DFT results

| Formula | Symmetry | Functional | Result |
|---|---|---|---|
| Sc2ZnSnO6 (scandium zinc tin oxide) | #146 | HLE16 | theoretical minimum direct energy gap 4.155 eV |
| antiperovskite Lu3AlC | Pm-3m | AM05 | cell volume per atom 21 Å^3/atom |
| SrZnSbH | #156 | PBEsol | Debye temperature (elastic) 298.1 K |
| Na3TeO3F3 | #146 | HSE06+BSE | binding energy E_b of the lowest-energy direct exciton 2.379 eV; lowest optically allowed excitonic transition energy 3.256 eV |
| zirconium monoboride | #63 | MACE-MPA-0 (machine-learned potential) | cell volume per atom 14 Å^3/atom |
| ordered In0.5Al0.5P0.5Sb0.5 | #26 | PET-OMat-S (machine-learned potential) | bulk elastic modulus 53 GPa |
| famatinite (Cu3SbS4) | - | AM05 | minimum optical phonon frequency ω_min at the Γ point (imaginary modes negative) 77.48 1/cm |
| AlAgSeS | #156 | rMS-RPBEl | theoretical minimum direct energy gap 1.348 eV |